Calculated properties

When TaNb₃Pd₂Si₄ (space group #8) is calculated with PET-OMat-S (machine-learned potential) (remark: without LO-TO splitting), the ω_max(Γ) is 474 cm⁻¹. When Ba4Zn2Al (space group R-3m) is calculated with DFT-HSE06, the theoretical VBM–CBM gap is 0.00 eV. We ran DFT-HSE06 on Mg₆FeCoC₈ (space group #2) (remark: doubtful) and found that its E_form is 0.27 eV atom⁻¹. We ran GLLB-SC on BeZnSiGeAs₄ (space group #5) (C2 site ordering) (remark: doubtful) and found that its conduction-band effective mass is 0.39 m₀. We ran DFT-PBEsol on Au₈Ag₂InGa (space group #10) and found that its cell volume per atom is 17.1 Å³/atom. We ran HLE17 on Ca₅N₂SeS (space group #8) (remark: doubtful) and found that its directionally averaged hole effective mass (harmonic mean) is 1.088 m₀. When Heusler NbRu₂Al is calculated with DFT-r2SCAN, the DOS within ~0.2 eV of EF is 0.045 states/eV per atom. When KNaLiNiO₂ (space group #119) is calculated with DFT-PBEsol, the DOS within ~0.2 eV of EF is 0.754 states/eV per atom, the spin polarization near EF is -100 % and the maximum local spin moment is 0.730 μB. When Na₃K₃Zn₂NiO₆ (space group #157) is calculated with DFT-PBEsol (remark: doubtful: the average over energy may be far from the value at the Fermi level itself, and can even change the other way), the DOS within ~0.4 eV of EF is 0.365 states/eV per atom. When Sc2Pd2Pb (space group P4/mbm) (+1.5% biaxial strain in the (110) plane) is calculated with DFT-HSE06, the cell volume per atom is 19.8 Å³/atom. We ran DFT-r2SCAN on TaMoCo₈Al₂ (space group #156) and found that its theoretical VBM–CBM gap is 0.00 eV. We ran DFT-PBEsol on Mg₂Cd₂HgTe₅ (space group #8) and found that its conduction-band effective mass is 0.09 m₀.